Simulation summary

According to r²SCAN (CP2K, on a learned potential's structure), a Σ5(210) grain boundary in Cu, second form, with its roomy atom taken out and its tight atom taken out has a RA product of 0.1777 fΩ m².

According to r²SCAN (VASP, relaxed), the Sn-doped a-Ti$_{0.50}$Si$_{0.50}$/Si contact (sample 14, dopant on Si site 3 in the film, coordination 7 Ti + 3 Si) has a segregation energy with respect to a bulk site of 0.42 eV, an electron barrier height shift of 0.100 eV and a V$_{doped}$ − V$_{undoped}$ of 6.71 Å³.

At the PET-MAD (a learned potential) level, the Ir Σ13(134) GB with two H interstitials (sites 2 and 3), substitutional S (expanded site) and substitutional Si (compressed site) shows a grain boundary segregation energy per defect of -0.753 eV, a grain boundary excess energy of 0.412 J m⁻² and a GB expansion e$_{GB}$ of 1.18 Å.

According to PET-MAD (a learned potential), O$_{2}$ on O-precovered Ru(0001) (θ$_{O}$ = 3/8 ML, O away from the pair) has an O$_{2}$ dissociation activation energy E$_{a}$ of 0.00 eV and a ΔE for dissociative adsorption of O$_{2}$ of -6.09 eV.